CsRbO2Cl (010) [Cm, No. 8], 9.7-Å-thick slab; HSE06 hybrid DFT (remark: doubtful: it includes the strain energy of another functional's geometry); specific surface energy 0.1 J/m^2
Au2Zn3Sn2 [P6_3/mmc, No. 194], indium incorporated on the tin sublattice, 1-in-12 replacement; r2SCAN+SOC; ΔE_sub -0.5 eV
ordered Zr0.5Ti0.5Se2 [P2/m, No. 10], scandium incorporated on the titanium sublattice, 1-in-4 replacement; TM; density of states N(E) averaged over approximately EF ± 0.4 eV 0.209 states/eV per atom
Ti2Pt [I4/mmm, No. 139]; r2SCAN meta-GGA; unit-cell parameter a 3.146 angstrom; cell length c 9.615 angstrom; D_calc 10.15 g cm⁻³; avg. NN distance rNN 2.726 angstrom; minimum interatomic distance 2.726 angstrom